First-principles data

compound & symmetry & case & functional & remark & result \\
\hline
palladium & Fm$\bar{3}$m, cubic & interstitial hydrogen atom at the 1/2⟨110⟩ edge dislocation, Burgers vector 1/2⟨110⟩, line along ⟨112⟩, glide plane (111), one defect per 9.5 Å of line & PBEsol & the same calculation in r2SCAN missed its lab check & binding energy to the dislocation (positive = attractive) 0.16 eV \\
amorphous indium zinc oxide with an atomic In:Zn ratio of 1:3 & - & Zn atom (bonded to 5 O at 2.01 to 2.15 Å) (the lower in coupling of 2 such), defect-free, quenched sample 2 & HSE06 on r2SCAN geometries & such values missed their lab check; a learned potential made the glass & ⁶⁷Zn quadrupole coupling C_Q (eQV_zz/h) 20.8 MHz \\
formation of the SH⁻ fragment ion from gas-phase La(SH)$_2$⁻ by neutral loss of La(SH) & - & - & ωB97M-V//ωB97X-D3(BJ) & not checked against measurements; a ground state's spin is unsure; spin-contaminated & fragmentation energy at 0 K 2.77 eV \\
4H-silicon carbide & - & N at an interstitial site, in the lowest form on its migration path & r2SCAN & a rival form or path lies close; not checked against measurements & V$_{rel}$ (q = 0) 11.5 Å³ \\
the gas-phase dissociative ionization e⁻ + NbMe4 → NbMe3 + CH3⁺ + 2 e⁻ & - & - & PBE0-D3(BJ)//ωB97X-D3(BJ) & not checked against measurements & thermochemical threshold E$_{th}$(0 K) 12.82 eV \\
atomic Cl adsorbed on Rh(211) precovered with 3.7 Cl per nm² & - & 1.07 nm² cell & optB88-vdW//rev-vdW-DF2 & the same calculation in rev-vdW-DF2 missed its lab check on clean surfaces & adsorption energy E$_{ads}$ (negative = bound) -3.31 eV; adsorption energy relative to that on the clean surface (positive = destabilized) 0.53 eV \\
α-cristobalite SiO$_2$(101) at a single-silanol coverage of 4.9 groups/nm² & - & etch step (*O)3Si(SH) + HF(g) + H2O(g) → (*O)2SiF(SH) + *OH + H2O(g) (HF breaking the Si-O back bond, with H2O as the proton's relay), 1.63 nm² cell & r2SCAN+rVV10 & this method missed its lab check on barriers; a better way to the gas may need less & overall activation energy (maximum energy rise from any state to any later state, desorption included) 1.82 eV \\
the transition state of the gas-phase silylation SiHCl3 + SiHCl3 → Si2Cl6 + H2 & - & singlet path & ωB97X-D3(BJ) & - & absolute frequency of the imaginary mode 1318 1/cm; additional inter-reactant Si–H bond distance 1.59 Å; Mayer bond order of the additional Si–H bond between the two reactants 0.37; Hirshfeld fragment charge (first reactant) 0.08 e \\
Ni at the Cu(111)/Ru(0001) coincidence interface & - & one solute atom per 0.72 nm², matched at 13:12 surface cells, rotated by 16.1°, Ru strained by -2.7% and -2.7% & RPBE & the same calculation in r2SCAN missed its lab check; an idealized interface, with no sites tried inside the Ru; the conductor would break within itself first & Rice-Wang change in work of separation per solute atom, solute on the Cu fracture surface (negative if embrittling) 0.07 eV \\
molybdenum at a Σ5 coincidence-site-lattice symmetric tilt boundary in fcc Ir, (310) plane and [001] tilt axis & - & 1.07 solute atoms per nm² & RPBE & the same calculation in r2SCAN missed its lab check & min. E$_{seg}$, E(most stable segregation site) − E(most stable site in bulk Ir) -0.26 eV \\
2H-tungsten diselenide & - & substitutional vanadium on the W site, in the growth that favours it most, with chemical potentials relative to the elements of -2.57 eV for V and -1.82 eV for W & r2SCAN+rVV10 with HSE06 band edges & not converged with the cell's size; not checked against measurements & formation energy in the 0 charge state with the Fermi level at the valence band maximum 0.35 eV \\
sapphire (aluminum oxide) & - & Cu at an interstitial site & r2SCAN & this charge state isn't settled & nearest-neighbor Cu-O distance (charge state +3) 1.93 Å; nearest-neighbor Cu-O distance (charge state +2) 1.92 Å; nearest-neighbor Cu-O distance (charge state 0) 1.98 Å; nearest-neighbor Cu-O distance (charge state -1) 2.01 Å \\
amorphous InGaZnO_x (In/Ga/Zn molar ratio 1/2/1) & - & H that isn't a hydroxyl's at an O vacancy holding one H (charge 0; with one electron trapped on metals) & HSE06 on r2SCAN geometries & not checked against measurements; a learned potential made the glass; such forms are almost never the stable ones; some sites may ionize in a larger cell & isotropic part of the hydrogen-1 hyperfine tensor averaged over 13 sites 37 MHz; min a$_{iso}$(¹H) over 13 sites 6 MHz; maximum isotropic ¹H hyperfine coupling constant over 13 sites 134 MHz; variability (1 SD) of the Fermi contact term of the ¹H hyperfine interaction across 13 sites 41 MHz; isotropic ¹H hyperfine coupling (mean over the 4 sites where it's bonded to 1 Ga) 21 MHz; isotropic ¹H hyperfine coupling (mean over the 3 sites where it's bonded to 1 In and 1 Ga) 62 MHz \\
AlCl adsorbed on Al-terminated θ-CuAl2(001) & - & - & rev-vdW-DF2 & this method missed its lab check on binding energies & harmonic free energy of adsorption at 10 Pa and 200 °C -0.50 eV; harmonic free energy of adsorption at 10 Pa and 300 °C -0.27 eV; harmonic free energy of adsorption at 10 Pa and 400 °C -0.03 eV \\
model 4 of SiO$_2$ on polar 4H-SiC surfaces & - & C atom (bonded to 4 Si at 1.85 to 1.90 Å; 2.6 Å from the defect's centre; 1.4 Å into the 4H-SiC from the interface at the Si face (0001) of 4H-SiC) at a C dangling bond (backed by three Si, a C adatom on the hollow site) (charge 0; spin moment 1 μB; 0.4 Å into the amorphous SiO2 from the interface at the Si face (0001) of 4H-SiC) in a stack & r2SCAN ΔSCF on HSE06 geometries & atoms' shifts narrowly missed their lab check; one small model of the interface; the mean of any spin-split line & shift in the carbon 1s core-electron binding energy from its mean inside the pristine 4H-SiC -0.22 eV \\
fluorine–oxygen-vacancy complex in the vicinity of the Si(001)–HfO$_2$ interface & - & 0.3 Å into the amorphous HfO2 from interface 1, the upper (001) face of Si against HfO2 & HSE06 & one site in one model & M$_{tot}$ (spin) for charge state +1 0.00 μ_B; F–Si bond length, the shortest bond of the F atom, in charge state +1 1.665 Å; intrinsic atomic orbital (IAO) partial charge of F in charge state +1 -0.53 e \\